DFT results

* InSbSe4 [P2/m], temp. 300 K: r²SCAN+rVV10 frequency below which heat is carried in 100 nm grains (50%) 57 cm-1, frequency below which heat is carried in 100 nm grains (90%) 111 cm-1